Calculated properties

Ca2Ir3O8 (calcium iridium oxide) (space group #166) | r²SCAN | net magnetization: 0.08 μ_B/atom
CrRhGeO6 (space group P42nm) | r2SCAN+U | net magnetization: 0.11 μ_B/atom
Co2B2O5 (space group P-1) | r2SCAN+U | net magnetization: 0.00 μ_B/atom
Sr2Ru3O10 (strontium ruthenium oxide) (space group #2) | r²SCAN | net magnetization: 0.00 μ_B/atom
trirutile Ta2NiO6 | r2SCAN+U | net magnetization: 0.00 μ_B/atom
La2TiVO6 (space group P21/c) | r2SCAN+U | net magnetization: 0.00 μ_B/atom
cryolite-type FeNa3F6 | r2SCAN+U | net magnetization: 0.00 μ_B/atom
LiTiTe2 (lithium titanium telluride) (space group #164) | r²SCAN | net magnetization: 0.25 μ_B/atom